Simulation summary

With vdW-DF-cx, we obtain for a free-standing 2D crystal of monoclinic ordered Zr$_{0.5}$Ti$_{0.5}$Se$_{0.5}$S$_{2.5}$ in Pm (2 layers) (remark: doubtful) a valence band maximum below the vacuum level of 5.81 eV.
Calculations on a neutral N vacancy (next to 1 Al and 3 Y) in Y2AlN3 in R3 (24-atom cell, from the pure elements) with DFT-PBEsol yield a formation energy of 4.09 eV.
Calculations on rhombohedral antimony(11$\bar{2}$0) surface (8.8 Å film) with PET-MAD-S 1.6 (machine-learned potential) yield a surface energy σ of 0.42 J/m².
Calculations on tetragonal C$_{2}$TaZr(110) surface in P4/mmm (9.2 Å film) with DFT-PBE yield a surface energy σ of 1.39 J/m².
Calculations on kesterite copper zinc tin sulfide (under -1.6% of biaxial strain in the (001) plane) with DFT-PBEsol yield a computed energy separation between the highest filled and lowest empty states of 0.176 eV and a computed largest spacing between adjacent energy levels near the Fermi level of 0.305 eV.
Calculations on monoclinic ordered AlAs$_{0.25}$Sb$_{0.75}$(010) surface in Cm (10.7 Å film) with TPSS yield a valence band maximum below the vacuum level of 4.97 eV.
Calculations on rocksalt lanthanum monosulfide(001) surface (5.8 Å film) with PBEsol+D3(BJ) yield a density of electronic states g(E) within roughly 0.2 eV on either side of the Fermi level of 0.422 states/eV per atom.
Calculations on B20 nickel monosilicide(001) surface (11.2 Å film) with DFT-r2SCAN yield a work function of 4.79 eV. In the lab, NiSi (Pnma) shows a work function of 4.82 eV.